Computed values

Compound; Case; Method; Remark; Result
non-crystalline Ge0.14As0.08Sb0.14Te0.64; -; r2SCAN+rVV10; a learned potential made the glass; "harmonic vibrational heat capacity per unit mass at 500 K 0.215 J g⁻¹ K⁻¹; harmonic vibrational heat capacity per unit mass at 600 K 0.216 J g⁻¹ K⁻¹"
a-Ta0.68B0.32; -; r2SCAN meta-GGA; a learned potential made the glass; "harmonic vibrational heat capacity per unit mass at 500 K 0.184 J g⁻¹ K⁻¹; harmonic vibrational heat capacity per unit mass at 600 K 0.187 J g⁻¹ K⁻¹"
amorphous Co70B23C7; -; r2SCAN meta-GGA; a learned potential made the glass; "harmonic vibrational heat capacity per unit mass at 500 K 0.519 J g⁻¹ K⁻¹; harmonic vibrational heat capacity per unit mass at 600 K 0.531 J g⁻¹ K⁻¹"
amorphous Al46Hf39Sc15 oxide; -; r2SCAN meta-GGA; a learned potential made the glass; static relative permittivity 13.597
amorphous Hf54Si36Al10 oxide; -; r2SCAN+rVV10; a learned potential made the glass; "harmonic vibrational heat capacity per unit mass at 100 K 0.142 J g⁻¹ K⁻¹; harmonic vibrational heat capacity per unit mass at 150 K 0.215 J g⁻¹ K⁻¹; harmonic vibrational heat capacity per unit mass at 200 K 0.275 J g⁻¹ K⁻¹; harmonic vibrational heat capacity per unit mass at 250 K 0.322 J g⁻¹ K⁻¹; harmonic vibrational heat capacity per unit mass at 300 K 0.359 J g⁻¹ K⁻¹; harmonic vibrational heat capacity per unit mass at 400 K 0.411 J g⁻¹ K⁻¹"
non-crystalline silicon zirconium oxynitride (Zr/(Si+Zr) = 0.25, N/(N+O) = 0.56); -; r2SCAN meta-GGA; a learned potential made the glass; static relative permittivity 9.956
a-Fe0.64Co0.18Ta0.08B0.1; -; r2SCAN meta-GGA; a learned potential made the glass; "harmonic vibrational heat capacity per unit mass at 500 K 0.386 J g⁻¹ K⁻¹; harmonic vibrational heat capacity per unit mass at 600 K 0.391 J g⁻¹ K⁻¹"
amorphous Ge34As26Te40; -; r2SCAN+rVV10; "a learned potential made the glass; this method failed its lab check; its conductivities tend to be low"; "kAF (T = 300 K) 0.149 W m⁻¹ K⁻¹; thermal diffusivity (300 K) 0.113 mm²/s"
amorphous C60Si40 at 2.815 g/cm³; -; r2SCAN+rVV10; a learned potential made the glass; "harmonic vibrational heat capacity per unit mass at 500 K 1.05 J g⁻¹ K⁻¹; harmonic vibrational heat capacity per unit mass at 600 K 1.13 J g⁻¹ K⁻¹"
non-crystalline Ge0.11Si0.05Te0.68Se0.16; -; r2SCAN+rVV10; a learned potential made the glass; "harmonic vibrational heat capacity per unit mass at 500 K 0.226 J g⁻¹ K⁻¹; harmonic vibrational heat capacity per unit mass at 600 K 0.227 J g⁻¹ K⁻¹"
non-crystalline Ge0.22Te0.05Se0.66S0.07; -; r2SCAN with HSE06's shift; "a learned potential made the glass; this method failed a lab check: Tauc gap, between like materials"; theoretical Tauc bandgap Eg 1.668 eV
amorphous Hf73Ba27 oxynitride with 49% N; -; r2SCAN meta-GGA; a learned potential made the glass; static relative permittivity 20.667
amorphous B58K28Si14 oxide; -; r2SCAN+rVV10; a learned potential made the glass; "average nearest-neighbor bond length 2.076 angstrom; energy of formation -2.565 eV/atom"
non-crystalline silicon yttrium lanthanum oxynitride (Y/(Si+Y+La) = 0.24, La/(Si+Y+La) = 0.13, N/(N+O) = 0.38); -; r2SCAN meta-GGA; a learned potential made the glass; ΔEf -2.488 eV/atom
amorphous Hf52Ba48 oxide; -; r2SCAN+rVV10; "a learned potential made the glass; this method failed its lab check; its conductivities tend to be low"; Allen–Feldman thermal conductivity κAF at T = 600 K 0.600 W m⁻¹ K⁻¹
non-crystalline O-In (40 at.% In, balance O); iron replacing indium (FeIn); HSE06 hybrid DFT; "this method missed its lab check; a learned potential made the glass; often inside a band"; standard deviation over sites of the vertical charge transition level above the VBM, charge 0 to +1 0.17 eV